First-principles data

According to rev-vdW-DF2, HfZrTiSe6 (No. 156) has a DOS within ~0.4 eV of E_F of 0.205 states/eV per atom. At the optB88-vdW level, ordered W0.5Mo0.5Te2 (No. 8) shows a calculated minimum direct band gap of 1.079 eV. At the GGA-PBE level, the V_W (q = 0) defect (8-fold site) in NbW2Mo2 (No. 107) (25-atom cell, μ_i = μ_i(pure element)) shows an E_f of 3.85 eV. According to HSE06@PBE, Al2CS(11-20) surface (No. 160) (3.5-Å-thick slab) has a calculated minimum direct band gap of 2.706 eV.